Simulation summary

According to LDA, the (010) surface of Pd2SiGe in Pmc2_1 (6.2 Å film) (remark: doubtful: it includes the strain energy of another functional's geometry) has a surface energy of 2.0 J/m².
At the PBE level, the (100) surface of orthorhombic MgGeN2 (5.6 Å film) shows a surface energy of 1.5 J/m².
At the PBEsol level, the (110) surface of TiN (10.4 Å film) shows a surface energy of 3.0 J/m².
At the MACE-MPA-0 (machine-learned potential) level, the (100) surface of TiSi in Cmmm (9.0 Å film) shows a surface energy of 1.8 J/m².
According to PBEsol, the (010) surface of GaAlB2N4 in Cm (7.1 Å film) has a surface energy of 1.4 J/m².
At the MACE-MPA-0 (machine-learned potential) level, the (110) surface of SiO2 in I-4 (12.5 Å film) (remark: doubtful) shows a surface energy of 1.6 J/m². Measurements on SiO2 (phase not stated) find a mean surface energy of 0.2577 J/m² (powder, filler surface in air, sum of dispersion and polar components, gravimetric wetting measurement).
According to PBE, the (010) surface of AuIn2Sn2 in Fmm2 (7.3 Å film) (remark: doubtful: it includes the strain energy of another functional's geometry) has a surface energy of 0.3 J/m².
At the PBEsol level, the (100) surface of CoCu in C2/m (16.2 Å film) shows a surface energy of 2.0 J/m².
At the PBEsol level, the (0001) surface of dhcp Co (13.9 Å film) shows a surface energy of 2.5 J/m². Experimentally, Co (Fm-3m) has a mean surface energy of 1.95 J/m² (solid-vapour, near melting point).
According to EAM (force field), the (110) surface of B2 NiAl (10.1 Å film) has a surface energy of 1.2 J/m².
According to PET-OMat-S (machine-learned potential), the (110) surface of Cs2SnBr2I4 in Imm2 (6.6 Å film) has a surface energy of 0.0 J/m².
At the PBEsol level, the (100) surface of Ti8CN3 in Cmmm (3.5 Å film) shows a surface energy of 2.6 J/m².
At the PBE level, the (11-20) surface of InAlAsBi in R3m (20.1 Å film) shows a surface energy of 0.4 J/m².
According to CHGNet 0.3.0+D3(BJ) (machine-learned potential), the (100) surface of YSc2InN4 in I-4m2 (11.6 Å film) has a surface energy of 0.9 J/m².
According to LDA, the (10-10) surface of wurtzite GaP in P6_3mc (6.7 Å film) (remark: doubtful: it includes the strain energy of another functional's geometry) has a surface energy of 0.9 J/m². Experiment gives GaP (zinc-blende, F-43m) a surface energy of 1.9 J/m² ((110) face).
At the WC level, the (001) surface of SrPtIn2 in Cmcm (11.8 Å film) (remark: doubtful: it includes the strain energy of another functional's geometry) shows a surface energy of 1.1 J/m².